Computed values

crystal  space group  theory  remark  result
In<sub>3</sub>TmSm<sub>2</sub>Se<sub>6</sub>  C2/m  r2SCAN+rVV10 shifted to the HSE06 gap  4f levels left out  computed absorption threshold measured from the band-gap energy 1.01 eV; lowest photon energy with direct absorption coefficient α<sub>dir</sub> ≥ 10 μm⁻¹ 2.81 eV; α<sub>dir</sub>(589 nm) 1.5 per μm; ideal solar cell efficiency for a 0.5 μm thick absorber with direct absorption only 9.0 %
EuAmV2O8  I-4m2  r²SCAN  -  americium 5f occupation number per atom 6.1; band center ε_5f − E<sub>F</sub> of occupied Am states -0.91 eV; vanadium 3d occupation number per atom 2.9; band center ε_3d − E<sub>F</sub> of occupied V states -4.63 eV; oxygen 2p occupation number per atom 4.7; band center ε_2p − E<sub>F</sub> of occupied O states -3.61 eV
PdGa5  I4/mcm  r²SCAN  -  CIELAB lightness L* 88; colour parameter a* -1; CIE 1976 b* coordinate 0.00; C* value in CIELAB color space 1
La2YMg5  I4/mmm  r²SCAN  -  La-site V<sub>zz</sub> -8.50 ×10²¹ V/m²; lanthanum electric field gradient (EFG) asymmetry parameter 0.00; absolute value of the nuclear quadrupole coupling constant of lanthanum 42.3 MHz; frequency of the uppermost La NQR line 9.07 MHz; Y-site V<sub>zz</sub> -1.07 ×10²¹ V/m²; yttrium electric field gradient (EFG) asymmetry parameter 0.00
C<sub>2</sub>H<sub>6</sub>MnO<sub>6</sub>  P2<sub>1</sub>/c  r2SCAN+U+rVV10  -  m<sub>e</sub>* (4° from c*) 3.8 m_e; b-axis electron effective mass 7.1 m_e; effective electron mass at 4° to the a direction 32 m_e
AlZr<sub>2</sub>Y  Cmcm  r²SCAN  -  ρλ product along the least favorable axis 24.7 ×10⁻¹⁶ Ω m²
Sn<sub>2</sub>Ga<sub>4</sub>CoLa<sub>2</sub>  I4/mmm  r²SCAN  -  lanthanum 5d occupation number per atom 2.4; band center ε_5d − E<sub>F</sub> of occupied La states -2.79 eV; lanthanum 4f occupation number per atom 0.2; band center ε_4f − E<sub>F</sub> of occupied La states -1.51 eV; cobalt 3d occupation number per atom 7.9; band center ε_3d − E<sub>F</sub> of occupied Co states -1.92 eV
CuCs<sub>2</sub>F<sub>8</sub>  C2/m  r²SCAN  -  b-axis electron effective mass 2.1 m_e; electron effective mass along [001] 3.1 m_e
CaGe<sub>2</sub>O<sub>5</sub>  P-1  r²SCAN  -  stiffness coefficient c<sub>24</sub> 32.8 GPa; stiffness coefficient c<sub>25</sub> 3.8 GPa; stiffness coefficient c<sub>26</sub> -17.0 GPa; stiffness coefficient c<sub>34</sub> -15.7 GPa; stiffness coefficient c<sub>35</sub> 9.8 GPa; stiffness coefficient c<sub>36</sub> -13.4 GPa
ThEuGe<sub>2</sub>O<sub>7</sub>  C2  r²SCAN  -  absolute value of the nuclear quadrupole coupling constant of thorium 2502 MHz; frequency of the uppermost Th NQR line 700 MHz; Ge-site V<sub>zz</sub> 5.52 ×10²¹ V/m²; germanium electric field gradient (EFG) asymmetry parameter 0.41; absolute value of the nuclear quadrupole coupling constant of germanium 26.1 MHz; frequency of the uppermost Ge NQR line 4.30 MHz
Rb2Pd3PtO6  R-3m  r²SCAN  -  rubidium 4p occupation number per atom 6.0; Rb 4p-band center vs. VBM (occupied states) -11.34 eV; palladium 4d occupation number per atom 8.6; Pd 4d-band center vs. VBM (occupied states) -2.54 eV; platinum 5d occupation number per atom 7.7; Pt 5d-band center vs. VBM (occupied states) -4.47 eV
MgMoO4·H2O  P-1  r²SCAN  -  stiffness coefficient c<sub>24</sub> 0.0 GPa; stiffness coefficient c<sub>25</sub> 0.8 GPa; stiffness coefficient c<sub>26</sub> 17.2 GPa; stiffness coefficient c<sub>34</sub> -8.6 GPa; stiffness coefficient c<sub>35</sub> -11.8 GPa; stiffness coefficient c<sub>36</sub> 5.1 GPa